First-principles data

crystal, space group, case, functional, remark, result, lab value
NbCsRb2O4, "I-42m, #121", +4.5% shear deformation between [001] and [100], PBEsol, -, mean electron effective mass 0.52 m_e, -
Pt12Rh2Ir, "I4/m, #87", -, vdW-DF3-opt2, -, density of states within about 0.4 eV of the Fermi level 1.548 states/eV per atom, -
AgCo4WNb2, "Pmmm, #47", -3% [100] uniaxial strain, r²SCAN, -, longest distance from Co to its first shell of neighbours 2.807 Å; mean transverse strain 1.252 %, -
Ir4SiGe, Pmn21, -, HISS, -, calculated band gap 0.00 eV, -
Ni2Fe3, "P-3m1, #164", -, MACE-MPA-0 (machine-learned potential), -, volume 13.2 Å³/atom, -
Zn4HgCdTe6, "P3m1, #156", -, HSE06, -, calculated band gap 1.21 eV, -
As2Se3, "P-3m1, #164", -, rev-vdW-DF2, -, bulk modulus 39 GPa, As2Se3 (amorphous): bulk modulus = 14 GPa (adiabatic)
Sn6Ge5Si5, "P3m1, #156", -1% biaxial strain parallel to (0001), r²SCAN, -, lattice constant a 4.151 Å; lattice constant c 27.66 Å; density 4.892 g/cm³; mean distance to the nearest neighbour 2.514 Å; shortest distance from Si to its first shell of neighbours 2.371 Å; longest distance from Si to its first shell of neighbours 2.621 Å, -
NbAlSr2O6, "Fm-3m, #225", +2.25% biaxial strain parallel to (111), PBEsol, doubtful: the result may have an error that comes from the set-up or the analysis, mean electron effective mass 0.87 m_e, -
Al6Zn6ScY2, "Fmmm, #69", -2.4% [001] uniaxial strain, HISS, -, calculated band gap 0.00 eV, -
La2Ba2O5, "P21/c, #14", +0.75% biaxial strain parallel to (001), PBE0, -, calculated band gap 6.04 eV, -
IrMnSrAs2, "F222, #22", -, r²SCAN, -, net magnetic moment 0.00 μB/atom, -